Simulation summary

hexagonal Ca$_{3}$SbBO$_{3}$ (P6$_{3}$/mmc) by r2SCAN => high-frequency dielectric constant 4.99, lattice contribution to the static dielectric constant 7.53, optical index n 2.23, Δn 0.110, electronic zero-frequency reflectivity R(0) 0.146, electronic dipole polarizability 19.9 Å³ per formula unit
monoclinic NaZn(CO$_{3}$)(OH) (Pc) by HSE06 => high-frequency dielectric constant 2.49, optical index n 1.58, Δn 0.104, electronic zero-frequency reflectivity R(0) 0.050, electronic dipole polarizability 6.65 Å³ per formula unit
triclinic RbAu(SO$_{4}$)$_{2}$ (P$\bar{1}$) by r2SCAN => high-frequency dielectric constant 3.11, lattice contribution to the static dielectric constant 3.01, optical index n 1.76, Δn 0.410, electronic zero-frequency reflectivity R(0) 0.076, electronic dipole polarizability 17.5 Å³ per formula unit
triclinic V$_{2}$OF$_{5}$ (P1) by r2SCAN+U and HSE06 => high-frequency dielectric constant 3.05, lattice contribution to the static dielectric constant 4.26, optical index n 1.75, Δn 0.363, electronic zero-frequency reflectivity R(0) 0.074, electronic dipole polarizability 9.71 Å³ per formula unit
trigonal Ba$_{2}$CaTe$_{3}$ (P$\bar{3}$m1) by r2SCAN and r2SCAN+rVV10 => high-frequency dielectric constant 5.64, lattice contribution to the static dielectric constant 5.72, optical index n 2.37, Δn 0.015, electronic zero-frequency reflectivity R(0) 0.166, electronic dipole polarizability 34.1 Å³ per formula unit
trigonal HfMo$_{2}$O$_{8}$ (P$\bar{3}$m1) by r2SCAN and r2SCAN+rVV10 => high-frequency dielectric constant 3.75, lattice contribution to the static dielectric constant 6.94, optical index n 1.94, Δn 0.142, electronic zero-frequency reflectivity R(0) 0.102, electronic dipole polarizability 19.3 Å³ per formula unit
orthorhombic KAgCO$_{3}$ (Ibca) by r2SCAN => high-frequency dielectric constant 3.27, lattice contribution to the static dielectric constant 2.88, optical index n 1.81, Δn 0.048, electronic zero-frequency reflectivity R(0) 0.083, electronic dipole polarizability 8.84 Å³ per formula unit
orthorhombic LiNd$_{2}$HO$_{3}$ (Immm) by HSE06 => high-frequency dielectric constant 4.67, optical index n 2.16, Δn 0.104, electronic zero-frequency reflectivity R(0) 0.135, electronic dipole polarizability 10.7 Å³ per formula unit
tetragonal BiCuOTe (P4/nmm) by HSE06 => high-frequency dielectric constant 13.5, optical index n 3.68, Δn 0.257, electronic zero-frequency reflectivity R(0) 0.328, electronic dipole polarizability 15.1 Å³ per formula unit
orthorhombic BaLaAlO$_{4}$ (P2$_{1}$2$_{1}$2$_{1}$) by r2SCAN => high-frequency dielectric constant 3.84, lattice contribution to the static dielectric constant 15.7, optical index n 1.96, Δn 0.047, electronic zero-frequency reflectivity R(0) 0.105, electronic dipole polarizability 12.1 Å³ per formula unit
trigonal Rb$_{2}$NbF$_{6}$ (P$\bar{3}$m1) by HSE06 => high-frequency dielectric constant 2.18, optical index n 1.48, Δn 0.016, electronic zero-frequency reflectivity R(0) 0.037, electronic dipole polarizability 10.2 Å³ per formula unit
monoclinic CaCoN$_{3}$ (C2/m) by HSE06 => high-frequency dielectric constant 6.52, optical index n 2.55, Δn 1.485, electronic zero-frequency reflectivity R(0) 0.191, electronic dipole polarizability 11.4 Å³ per formula unit
orthorhombic ZnCrVO$_{4}$ (Imma) by HSE06 => high-frequency dielectric constant 4.45, optical index n 2.11, Δn 0.064, electronic zero-frequency reflectivity R(0) 0.127, electronic dipole polarizability 9.36 Å³ per formula unit
tetragonal Zn$_{2}$SnSiAs$_{4}$ (I$\bar{4}$) by r2SCAN => high-frequency dielectric constant 12.1, lattice contribution to the static dielectric constant 2.03, optical index n 3.48, Δn 0.013, electronic zero-frequency reflectivity R(0) 0.306, electronic dipole polarizability 35.1 Å³ per formula unit
rhombohedral NpO$_{2}$F$_{2}$ (R$\bar{3}$m) by r2SCAN+rVV10 and HSE06 => high-frequency dielectric constant 2.62, lattice contribution to the static dielectric constant 3.27, optical index n 1.62, Δn 0.101, electronic zero-frequency reflectivity R(0) 0.056, electronic dipole polarizability 6.34 Å³ per formula unit
monoclinic Ba$_{4}$O$_{3}$F$_{2}$ (C2/m) by r2SCAN => high-frequency dielectric constant 3.02, lattice contribution to the static dielectric constant 15.1, optical index n 1.74, Δn 0.094, electronic zero-frequency reflectivity R(0) 0.073, electronic dipole polarizability 20.3 Å³ per formula unit